At the LDA level, the (110) facet of CoFe3B2 in Fmm2 (3.6-Å-thick slab) shows a magnetic moment per atom of 1.2 Bohr magnetons per atom.